low quartz (SiO2), C dopant on a Si site adjacent to a Ge dopant on a Si site (C_Si–Ge_Si), charge 0, C1 symmetry, local vibrational mode: the highest of 5, in a phonon gap
functional: DFT (r2SCAN)
remark: its lab check passed, but had no case like this
wave number within the harmonic approximation: 1029 cm⁻¹

β-Si3N4(0001) with 6.0 NH2 and 6.0 NH per nm², band of the Hf-N stretch of NH2 bonded to Hf (mixed with the rock of NH2 bonded to Hf and Si; motion of the slab's own bonds; one mode per cell) at the reacting site after the step N-HfCl3* + NH3 → N-HfCl2(NH2)* + HCl (earlier: HfCl4 binds at N-H and loses Cl as HCl), 1.5 nm² cell
functional: DFT (PBEsol)
remark: such values missed their lab check in r2SCAN+rVV10; the product may have lower forms; less sure, as it couples to atoms that were held
wave number (harmonic): 492 cm⁻¹

c-Si, N substitutional adjacent to an O interstitial defect (N_Si–O_i), charge -1, C1 symmetry, local vibrational mode: the highest of 4, an asymmetric Si-O-Si stretch
functional: PBEsol at r2SCAN's lattice
vibrational wavenumber in the harmonic approximation using a cell with 64 sites and a single k point: 1041 cm⁻¹

baddeleyite-type HfO2, C dopant on an O site adjacent to an Y dopant on a Hf site (C_O–Y_Hf), charge +3, at a 3-fold site of O, C1 symmetry, local vibrational mode: the 2nd highest of 2
functional: PBEsol at r2SCAN's lattice
remark: its lab check passed, but had no case like this
wave number within the harmonic approximation: 1266 cm⁻¹